Computed values

the reaction CCHCHCHCC* → CCCHCHCC* + H* on Rh(100) / RPBE//rev-vdW-DF2 / barrier height from the adsorbed reactant to the transition state 0.81 eV
splitting of CHCC* into CH* and C2* on the scandium/silicon-terminated (010) face of ScSi (c the shortest axis, b the longest) / RPBE//rev-vdW-DF2 / barrier height from the adsorbed reactant to the transition state 1.49 eV
SiH4(ads) → SiH3(ads) + H(ads) on NiSi2(111) (Si termination, Si precoverage 15.6 nm⁻²), A = 1.15 nm² / r2SCAN+rVV10//rev-vdW-DF2 (remark: the same calculation in rev-vdW-DF2 missed its lab check on clean surfaces' barriers) / barrier height from the adsorbed reactant to the transition state 0.86 eV / E_TS − E(gas-phase reactant) 0.68 eV / ΔE_TS relative to the clean surface (gas-phase reference for both) 0.12 eV
H abstraction from HCOOH* forming HCOO* and H* on Ir(111) functionalized with 3.1 acac per nm², 1.61 nm² cell, acac: acetylacetonate / r2SCAN+rVV10//rev-vdW-DF2 (remark: the same calculation in rev-vdW-DF2 missed its lab check on clean surfaces' barriers; the layer rearranges into a lower form than its reference; the layer has a lower arrangement that the search missed; counts from the reactant's rearranged layer; the top may be too high, as its layer is in a higher form than the reactant's; the search may have missed a lower arrangement of the layer) / barrier height from the adsorbed reactant to the transition state 0.59 eV
decomposition of surface-bound CH3OH to surface-bound CH2OH and H on Ru(10-15) with 8.9 coadsorbed CO per nm², A = 1.35 nm² / optB88-vdW//rev-vdW-DF2 (remark: the same calculation in rev-vdW-DF2 missed its lab check on clean surfaces' barriers; the barrier may be too high, as the path starts above the reactants' lowest state; the layer rearranges into a higher form than its reference, and a lower one may exist; the search may have missed a lower arrangement of the layer) / barrier height from the adsorbed reactant to the transition state 0.92 eV / reverse barrier referenced to the products adsorbed separately 0.47 eV / ΔE_TS relative to the clean surface (gas-phase reference for both) 0.49 eV
the reaction cyclo[CH(SiI3)CHCHCHCH]* → (Cp)* + SiI3* on Co/Si-terminated CoSi2(110) / r2SCAN+rVV10//rev-vdW-DF2 (remark: the same calculation in rev-vdW-DF2 missed its lab check) / barrier height from the adsorbed reactant to the transition state 1.11 eV / E_TS − E(gas-phase reactant) -0.91 eV
the reaction Rh(CH2CHCH2)(CH2CHCH)* → Rh(CH2CHCH2)* + CH2CHCH* on Al/Rh-terminated RhAl(110) precovered with 11.9 Al per nm², 1.01 nm² cell / optB88-vdW//rev-vdW-DF2 (remark: the same calculation in rev-vdW-DF2 missed its lab check on clean surfaces' barriers; DFT didn't follow the whole path) / barrier height from the adsorbed reactant to the transition state 0.30 eV / reverse barrier referenced to the products adsorbed separately 1.58 eV
reaction Al(CH3)2Cl* → Al(CH3)Cl* + CH3* on Al-terminated θ-CuAl2(001) precovered with 2.2 dmap per nm², 1.83 nm² cell, dmap: 1-dimethylamino-2-propoxide / rev-vdW-DF2 (remark: this method missed its lab check on clean surfaces' barriers; the surface itself rearranges; the layer rearranges into a higher form than its reference, and a lower one may exist; getting through the layer probably has a higher barrier) / barrier height from the adsorbed reactant to the transition state 0.74 eV / E_TS − E(gas-phase reactant) -0.59 eV